Crystal  System  Theory  Remark  Result
La-doped HfO2/SiO2 on Si(001)  model's 10 Si atoms bonded to two O and two Si in the Si in a stack  PBEsol on HSE06 geometries  atoms' shifts narrowly missed their lab check; one small model of the interface; the frozen core made Si's shifts 12% too large in test molecules  mean initial-state Si 2p core-level shift (CLS), referenced to the average BE inside the Si 0.96 eV; lowest value of the initial-state Si 2p core-level shift (CLS) with the mean line inside the Si taken as zero 0.74 eV; highest Si 2p core-level binding-energy shift without final-state effects, measured from the mean line inside the silicon 1.31 eV
SiO₂ on (112̄0)-oriented SiC (4H polytype)  model's 64 Si atoms bonded to four C in the 4H-SiC in a stack  PBEsol on HSE06 geometries  atoms' shifts narrowly missed their lab check; one small model of the interface; the frozen core made Si's shifts 12% too large in test molecules  mean initial-state Si 2p binding-energy shift (relative to the mean line inside the 4H-SiC) 0.00 eV; lowest initial-state Si 2p binding-energy shift (relative to the mean line inside the 4H-SiC) -0.14 eV; highest initial-state Si 2p binding-energy shift (relative to the mean line inside the 4H-SiC) 0.26 eV